Simulation summary

With r²SCAN, we obtain for SrCa<sub>2</sub>V<sub>2</sub>O<sub>8</sub> (R-3m) an electron band mass of 2.80 m0. With r2SCAN+rVV10, we obtain for C13H11ClN2O2 (P-1) an electron band mass of 12.00 m0. With r²SCAN, we obtain for NaBC (P-6m2) an electron band mass of 0.36 m0. With r²SCAN, we obtain for CsAsOF<sub>4</sub> (P2<sub>1</sub>/c) an electron band mass of 0.88 m0.